DFT results

compound; symmetry; functional; cell volume per atom [Å3/atom]
AlH5Na2; P4/mmm, no. 123; PBEsol; 12.1